First-principles data

compound	case	method	remark	result
gaseous CH2I2	name: diiodomethane	ωB97M-V//ωB97X-D3(BJ)	-	cation relaxation energy (E$_{rearranged}$ − E$_{neutral}$ geometry) -0.33 eV; E⁻(R$_{anion}$) − E⁻(R$_{neutral}$) for an anion made of weakly interacting fragments -0.92 eV
a-GaZnO (Ga:Zn = 5:1)	O atom (of a hydroxyl; neighbours Ga at 1.90 Å (which has 4 O), Ga at 1.93 Å (5 O); H at 0.996 Å; 1.0 Å from the defect) at an O vacancy holding two H (charge +2; as one H on metal and a hydroxyl; the missing O was bonded to 2 Ga and 2 Zn; nearest metals Ga at 1.8 Å, Zn at 2.2 Å, Ga at 2.3 Å, Zn at 2.5 Å and Ga at 3.2 Å)	r2SCAN	such values missed their lab check; a learned potential made the glass; the sign means little, as η is near 1	nuclear quadrupole coupling constant C_Q of ¹⁷O 6.29 MHz; asymmetry parameter η of the electric field gradient tensor 0.84